r2SCAN gives the (110) surface of Rb3CrH6 (Fm-3m) (6.2 Å film) an E_surf of 0.3 J m⁻².
r2SCAN gives a neutral missing Ga atom (V_Ga) (next to 1 As and 3 Sb) in Ga2In5AsSb6 (Cm) (42-atom supercell, elemental reference states) (remark: doubtful) a formation enthalpy of 2.8 eV.
vdW-DF-cx gives Te incorporated on the S sublattice (Te_S) (6-fold site) in ikunolite (Bi4S3) (R-3m) (sublattice concentration 1/12) (remark: doubtful: it includes the strain energy of another functional's geometry) a substitutional energy of 0.9 eV.
LDA predicts that Al3GaInSb5 (Imm2) has an electron effective mass m* of 0.05 mₑ.
PET-MAD-S 1.6 (machine-learned potential) gives a neutral missing Sc atom (V_Sc) (next to 2 O, 1 P and 3 S) in Sc6P2S3O (P-1) (36-atom supercell, elemental reference states) a formation enthalpy of 1.2 eV.
HSEsol gives Ag3SiF7 (Cm) a calculated E_LUMO − E_HOMO of 2.757 eV.
PET-MAD-S 1.6 (machine-learned potential) predicts that W3MoNb4B4 (Cm) has a ΔEf of -0.6 eV/atom.
LDA predicts that a (110)-oriented film of AgW6 (≈8-Å-thick layer, film plane {521} in the underlying cubic frame, outermost W exchanged for Ta) has an average DOS within approximately ±0.2 eV of the Fermi level of 0.882 states/eV per atom.